| formula | symmetry | system | functional | remark | result | experimental value |
|---|---|---|---|---|---|---|
| Hf₂SSeSi₂ | P4mm | +1% strain applied along the [001] axis | rev-vdW-DF2 | - | volume per atom 17 Å³/atom | - |
| As₂NiV | Pmn2₁ | -0.8% strain applied along the [100] axis | DFT-PBE | - | net spin moment 0.2 Bohr magnetons per atom | - |
| NaCrS2 | C2/m | - | DFT-PBE | - | electron effective mass m* 0.67 m0 | - |
| Al₂As₃P₃Sb₄ | P3m1 | - | PET-OMAD-S+D3(BJ) (machine-learned potential) | - | volume per atom 27 Å³/atom | - |
| Zr2TiSnTe8 | P2/m | - | DFT (LDA) | doubtful: it includes the strain energy of another functional's geometry | formation energy per atom -0.6 eV/atom | - |
| alpha-gallia | - | (0001) plane strained biaxially by +1%, remaining dimensions unchanged | DFT (LDA) | - | calculated VBM–CBM gap 2.0 eV | unstrained Ga2O3 (α, corundum, R-3c): band gap 5.1 eV |
| Hf₂O₈TiZr | P-42m | -1% strain applied along the [110] axis | MACE-MPA-0 (machine-learned potential) | - | energy relative to the unstrained structure -0.045 meV atom⁻¹; stress along the uniaxial loading direction (positive for tension) 0.091 GPa | - |
| Ge₉Si | I-4m2 | (001) in-plane biaxial strain of +2.4% | DFT-r2SCAN | - | energy relative to the unstrained structure 10.51 meV atom⁻¹; mean biaxial stress (tension positive) 3.121 GPa | - |
| N₂VZr | Pmmn | - | DFT-PBE | - | volume per atom 10 Å³/atom | - |
| Mo₄SSe₇ | P3m1 | (0001) in-plane biaxial strain of -1% | r²SCAN+D3(BJ) | doubtful | electron effective mass m* 0.62 m0 | - |
| InO₃Sc | Cm | - | MACE-MPA-0 (machine-learned potential) | - | formation energy per atom -2.6 eV/atom | - |
| Ge3SiO8 | P2 | - | PET-OMAD-S (machine-learned potential) | - | volume per atom 9 Å³/atom | - |
| cubic CuO₄Rh₂ | - | - | DFT-PBE | - | net spin moment 0.1 Bohr magnetons per atom | - |
| IrNiSi₄ | R-3m | - | MACE-MPA-0 (machine-learned potential) | - | min. optical phonon freq. at Γ (imag. as negative) 68.84 cm^-1 | - |
| Mg2Co3O5 | Imm2 | - | DFT-PBEsol | - | density of states N(E) averaged over approximately E_F ± 0.2 eV 0.587 states/eV per atom; degree of spin polarisation around E_F -80.11 %; largest single-site spin moment (m_max) 2.532 μ_B | - |
| InN₂Sc | Pmmn | - | DFT-PBEsol | - | calculated lowest direct bandgap 1.798 eV | - |
| GeNbSi₂Ti₂ | P2/m | - | PET-MAD-S 1.6 (machine-learned potential) | - | formation energy per atom -0.4 eV/atom | - |
| rutile vanadium dioxide | - | +3% strain applied along the [100] axis | DFT (LDA) | - | net spin moment 0.3 Bohr magnetons per atom | - |
| Al₃As₂In₂P₃ | R3m | (0001) plane strained biaxially by +2.4%, remaining dimensions unchanged | GFN1-xTB (tight binding) | - | energy relative to the unstrained structure 12.13 meV atom⁻¹; mean biaxial stress (tension positive) 3.306 GPa | - |
| macedonite (lead titanium oxide) | - | - | DFT (LDA) | - | calculated VBM–CBM gap 1.7 eV | - |
| MnPt₃ | P4/mmm | - | DFT-PBE | not the ground state; doubtful: it includes the strain energy of another functional's geometry | formation energy per atom -0.4 eV/atom | - |
| Ga₄SSe₂Te | P3m1 | ordered, space group P3m1, 12% unlike pairs | PBE+D3(BJ) | - | electron effective mass m* 0.12 m0 | - |
| O₂PbSeZr | P4/mmm | under an applied pressure of 2.5 GPa | DFT-PBEsol | - | hole effective mass (harmonic mean over directions) 0.165 m0 | - |
| AsBiS₆SnTl₂ | P3 | - | DFT (LDA) | - | calculated VBM–CBM gap 0.7 eV | - |